Computed values

Within G0W0@r2SCAN, ordered In₀.₈Al₀.₂As (space group I4̄m2) (start: r²SCAN) is found to have a lowest direct QP gap from one-shot GW starting from r2SCAN of 0.72 eV and an energy of the minimum direct gap above Eg in r²SCAN-based G₀W₀ of 0.00 eV.
Within DFT (r2SCAN), CuAu3Al2 (space group Pmc21) is found to have a volume of 15.6 Å³ per atom.
As measured, Ca3(PO4)2 (phase not stated) has a formation enthalpy of -4119 kJ/mol, or -3.284 eV/atom (298 K). Within HSEsol, Ca3(PO4)2 (space group R-3m) is found to have a formation energy per atom of -3.08 eV atom⁻¹.
Within DFT (r2SCAN), a neutral O vacancy (V_O) in Ba₈ScHf₃Ta₄O₂₄ (space group P3m1) is found to have a net moment change per monovacancy (ΔM_vac) of -2 μ_B.
Within DFT (r2SCAN), CrTi₂O₆ (space group Cmmm) is found to have a volume of 10.1 Å³ per atom.
a Ca₄Y₇Bi₄NbS₈(011̄1) slab (space group P3m1) was studied in DFT (r2SCAN) (remark: on the Ca2Y3Bi2S4 side of (01−11), next to Ca and Nb), where its DFT-r2SCAN energy of side-by-side H₂ dissociation products equals -0.14 eV.
Within DFT (r2SCAN), a Rb₂Zn₃Se₄(011) slab (space group Ibam) is found to have a γ_surf of 0.35 J/m2.
Within r2SCAN+U, FeAs₂O₄ (space group P4₂/mbc) is found to have a maximum magnetic moment on an individual atom of 3.44 μ_B, a saturation magnetisation μ_0M_s of 0.00 T and an E(lowest non-FM order) − E(FM) of -34 meV per magnetic atom.